Calculated properties

Hf<sub>5</sub>ScN<sub>3</sub> (#12)
functional: r2SCAN meta-GGA
E<sub>ads</sub>(F) from r2SCAN: -3.02 eV